Simulation summary

[MS2] Sr2ZrTiO6 [P4/mmm]: calculated band gap = 2.66 eV